First-principles data

- OH-terminated MgO(111) with a bridging OH density of 13.1 nm⁻², Mg atom (in HMgO; bonded to O, and to 3 O of the surface) of the adsorbed product of the step O-Mg(C5H5)* + H2O → O-Mg(OH)* + CpH (earlier: MgCp2 binds at O-H and loses Cp as CpH), coverage = 1.09/nm2: HSE06 ΔSCF on r2SCAN+rVV10 geometries (remark: its lab check passed, but had no case like this; its calibration, in a metal, may not carry over; the product may have lower forms) Mg 2p3/2 XPS peak position on a binding-energy scale zeroed at the adsorbate-free surface's vacuum level and calibrated with one measured line 52.47 eV